1. HfNbMoN<sub>3</sub> (P312): optB86b-vdW density of states within about 0.4 eV of the Fermi energy 0.243 states/eV per atom
2. Pb<sub>2</sub>Cd<sub>2</sub>S<sub>3</sub>Se (R-3m): HSE06 hybrid DFT calculated E<sub>g</sub>^dir 1.363 eV
3. BaTiF<sub>6</sub> (Cmme), lattice parameters set to BaZrF<sub>6</sub> values: GGA-PBEsol calculated bandgap energy 4.03 eV
4. HgZnS2 (Pna21), +2% biaxial strain in the (001) plane: r2SCAN meta-GGA lowest optical phonon frequency at Γ (imaginary shown as negative) 29.43 cm^-1
5. BeCd<sub>2</sub>ZnTe<sub>4</sub> (R3m), biaxial ε<sub>∥</sub> = +2%, (0001) plane: MS0 calculated bandgap energy 1.31 eV
6. BaLaZn<sub>4</sub> (P6/mmm): PET-OMat-S (machine-learned potential) bulk modulus B<sub>0</sub> 34 GPa
7. TiZr2 (P6/mmm): r2SCAN meta-GGA average volume per atom 20.8 Å^3/atom
8. Ti<sub>2</sub>HfNi (P4/mmm): mBEEF density of states within about 0.2 eV of the Fermi energy 0.953 states/eV per atom, Fermi-surface average of v<sub>F</sub> 2.670 10⁵ m/s
9. LaRhGe3 (I4mm): PET-OMAD-S (machine-learned potential) average volume per atom 19.3 Å^3/atom
10. Ge2Sn3 (R3m), +4.5% biaxial strain in the (0001) plane: LC-ωPBE calculated bandgap energy 2.96 eV
11. MgSe2 (Pnnm): PET-OMAD-S (machine-learned potential) average volume per atom 22.7 Å^3/atom
12. InNi<sub>2</sub>Sn (P4/mmm): SCAN+rVV10 ΔH<sub>f</sub> -0.04 eV/atom